With RPBE on r2SCAN geometries, we obtain for an Al interstitial (Al_i) in zirconium mononitride (ZrN) [Fm-3m, cubic] (remark: not checked against measurements) a solution energy (against bulk Al) of 7.93 eV.
Calculations on Mo at the Ti position (Mo_Ti) in dititanium nitride (Ti2N) [P42/mnm, tetragonal] with r2SCAN (remark: not checked against measurements) yield a solution energy (against bulk Mo and bulk Ti) of 1.37 eV.
Calculations on one Xe atom in Si36O75H6 model of amorphous SiO2 with a 1:6 OH-to-Si ratio (most stable site in a single supercell, center 3.24 Å from the nearest unperturbed host atom, shortest guest–host distance d(Xe–O) = 3.29 Å) with rev-vdW-DF2 on r2SCAN+rVV10 geometries (remark: not checked against measurements; the glass is a bond-switching model) yield a solution energy (from the free gas, negative if bound) of -0.24 eV.
Calculations on Ta at the Si position (Ta_Si) in pentatitanium trisilicide (Ti5Si3) [P63/mcm, hexagonal] (chemical potentials bounded by the elemental phases or spontaneous vacancy formation, competing compounds not considered) with r2SCAN (remark: not checked against measurements) yield a solution energy (Ti-rich, Ta from bulk Ta) of 1.54 eV and a solution energy (Si-rich, Ta from bulk Ta) of 3.71 eV.
Calculations on an O interstitial (O_i) in zirconium (Zr) [P63/mmc, hexagonal] (lowest-energy site, O coordinated by 6 Zr, O from H2O with H2 released) with RPBE on rescaled r2SCAN geometries (remark: the same calculation in r2SCAN missed its lab check on heats of solution) yield a solution energy (without zero-point energy) of -2.70 eV and a solution energy (with zero-point energy from r2SCAN) of -2.92 eV.
Calculations on H at a vacancy trap on the Ti sublattice of Ti2AlN [P63/mmc, hexagonal] (H neighboring 1 Al and 2 Ti, vacancy creation included, reference states: H2(g) for added H, elemental titanium for removed Ti) with r2SCAN+rVV10 on rescaled r2SCAN geometries (remark: not checked against measurements) yield a solution energy (without zero-point energy) of 3.39 eV and a solution energy (with zero-point energy from r2SCAN) of 3.48 eV.
Calculations on amorphous Ti42C17N41 with one added Au atom (largest-void insertion with ionic relaxation, mean of the per-site values) with RPBE on r2SCAN geometries (remark: not checked against measurements; a learned potential made the glass) yield a solution energy (against bulk Au) of 1.48 eV.
With HSE06 on r2SCAN geometries, we obtain for H-free amorphous silicon oxycarbide (9% C) with one extra La atom (charge 0 e, most stable site in each amorphous cell, cell-averaged) (remark: not checked against measurements; the glass is a bond-switching model) a solution energy (against a free La atom) of -4.41 eV.